First-principles data

| Formula | Case | Functional | Remark | Result |
|---|---|---|---|---|
| CuCl (110) surface | ligand transfer Cl* + Zn(C2H5)2 → C2H5* + ZnCl(C2H5), which hands C2H5 to a top Cu atom (originally bonded to 3 Cl), cell area 1.60 nm² | RPBE//r2SCAN+rVV10 | r2SCAN+rVV10 missed its lab check on barriers; other bonds change too; the product has a lower form; the saddle may be that of another motion; the whole slab distorted, so it may not be the real surface | highest overall barrier between any state and a later state, with the desorption step counted 1.10 eV |
| hydroxyl-terminated β-Ga2O3(010), 5.8 terminal OH and 5.8 bridging OH per nm² | reaction O-H* + HfCl4 → O-HfCl3* + HCl (first ligand exchange), surface supercell of 1.37 nm² | ωB97M-V//r2SCAN+rVV10 | r2SCAN+rVV10 missed its lab check on barriers; a higher saddle may lie on the way; the path ends above the lowest product, and the step's own rise may be far lower | energetic span δE, max(E_j − E_i) with state j after state i, desorption included 1.77 eV |
| α-cristobalite SiO2(101) with 4.9 single silanols per nm² | reaction O-H* + Nb(NtBu)(NEt2)3 → O-Nb(NtBu)(NEt2)2* + HNEt2 (first ligand exchange), 1.63 nm² cell | HSE06-D3(BJ)//r2SCAN+rVV10 | r2SCAN+rVV10 missed its lab check on barriers; no saddle was found; the barrier from the intact adsorbed state is unknown | overall barrier height including desorption, max(E_j − E_i) over all states i and later states j 0.29 eV |
| inward migration of carbon at the Si/Ti-terminated (0001) surface of Ti5Si3 | 2.1 C/nm², most stable site at depth ≤ 2.15 Å → most stable site at 2.15–4.3 Å depth | rev-vdW-DF2 | not checked against measurements | ZPE-uncorrected overall barrier 3.60 eV; ZPE-corrected barrier minus uncorrected barrier -0.03 eV; frequency factor at 300 °C 8.5e+12 s⁻¹ |
| β-Si3N4(0001) terminated with 6.0 NH2 and 6.0 NH groups per nm² | reaction N-TaCl4* + N2H4 → N-TaCl3(NHNH2)* + HCl (co-reactant's ligand exchange; following N-H* + TaCl5 → N-TaCl4* + HCl; the grafted Ta is bonded to one N of the surface; one surface proton has also moved), simulation cell of area 1.50 nm² | r2SCAN+rVV10 | this method missed its lab check on barriers; a higher saddle may lie on the way; other bonds change too; the path ends above the lowest product, and the step's own rise may be far lower | overall barrier height including desorption, max(E_j − E_i) over all states i and later states j 2.15 eV |
| hydroxylated monoclinic-phase HfO2(001) at 7.6 bridging OH per nm² | reaction O-H* + O-Si(SiCl3)Cl2* → (O)2Si(SiCl3)Cl* + HCl (later ligand exchange; following O-H* + Si2Cl6 → O-Si(SiCl3)Cl2* + HCl; the grafted Si is bonded to two O and one OH of the surface; SiCl3 = trichlorosilyl), simulation cell of area 1.06 nm² | r2SCAN+rVV10 | this method missed its lab check on barriers; the path ends above the lowest product, and the step's own rise may be far lower; the products lie above the transition state; the saddle covers only part of the step; the saddle may be that of another motion | overall barrier height including desorption, max(E_j − E_i) over all states i and later states j 2.20 eV |
| hydroxylated bixbyite In2O3(111), with 3.4 bridging OH per nm² | reaction O-H* + SnMe(NMe2)3 → O-SnMe(NMe2)2* + HNMe2 (first ligand exchange), 1.78 nm² cell | RPBE//r2SCAN+rVV10 | r2SCAN+rVV10 missed its lab check on barriers; a barrierless path may exist; the path ends above the lowest product, and the step's own rise may be far lower; the saddle may be that of another motion | energetic span δE, max(E_j − E_i) with state j after state i, desorption included 1.35 eV |
| out-diffusion of H at the ε-TaN(10-11) surface terminated by N | areal density 1.2 H atoms/nm², from the strongest binding site no more than 2.15 Å below the surface to the strongest one on it | rev-vdW-DF2 | not checked against measurements | ZPE-uncorrected overall barrier 0.03 eV; ZPE-corrected barrier minus uncorrected barrier -0.02 eV; frequency factor at 300 °C 1e+13 s⁻¹ |
| OH-terminated anatase TiO2(001) with 4.7 terminal OH groups per nm² | reaction O-H* + ZrCp(NMe2)3 → O-Zr(C5H5)(NMe2)2* + HNMe2 (first ligand exchange), surface supercell of 1.28 nm² | rev-vdW-DF2//r2SCAN+rVV10 | r2SCAN+rVV10 missed its lab check on barriers; no saddle was found; the barrier from the intact adsorbed state is unknown | energetic span δE, max(E_j − E_i) with state j after state i, desorption included 0.13 eV |
| inward diffusion of H on ferromagnetic Ni (111) | 14.7 hydrogen adatoms per square nanometer (7 per cell), all left on the surface but the most weakly bound, which moves from its best buried site no deeper than 2.15 Å to its best site 2.15 to 4.3 Å deep | r2SCAN+rVV10 on rescaled rev-vdW-DF2 geometries | not checked against measurements | ZPE-uncorrected overall barrier 0.58 eV |
| H-saturated diamond(100)-(2×1) dimer rows, one H per dimer atom | etch step (*C)2(*CH)CH + O(g) → (*C)2(*CH)C• + OH(g) (O• taking H), cell area 1.01 nm² | RPBE//r2SCAN+rVV10 | r2SCAN+rVV10 missed its lab check on barriers; a spin crossing wasn't calculated; no saddle was found; other bonds change too; semilocal DFT tends to lower or remove radicals' barriers | highest overall barrier between any state and a later state, with the desorption step counted 0.88 eV |
| H out-diffusion at the Pd(111) surface | 15.1 hydrogen adatoms per square nanometer (9 per cell), all left on the surface but the most weakly bound, which reaches its best buried site no deeper than 2.15 Å from its best site 2.15 to 4.3 Å down | rev-vdW-DF2 | not checked against measurements | ZPE-uncorrected overall barrier 0.17 eV; ZPE-corrected barrier minus uncorrected barrier 0.11 eV; frequency factor at 300 °C 2.2e+12 s⁻¹ |